Simulation summary

Task: estimate the Hartree-Fock result for ZrTiPd2Si2 in P-4m2.
Answer: volume per atom 18.3 Å³/atom

Task: estimate the BEEF-vdW result for Be2Cd2ZnHgS6 in Cm.
Answer: volume per atom 21.4 Å³/atom